r2SCAN+rVV10 run on InMe3 adsorbed on GaN(0001), with three Cl for every four top Ga atoms, adsorbed without dissociation, 0.95/nm² (remark: partly dissociated, with a bond stretched by over 18%; the slab has an unscreened polarization field; a bond of the surface opens) finished: shortest bond from adsorbate In to surface Cl = 2.68 Å, shortest bond from adsorbate C to surface Ga = 1.98 Å, largest change in In-C bond length on adsorption = 0.440 Å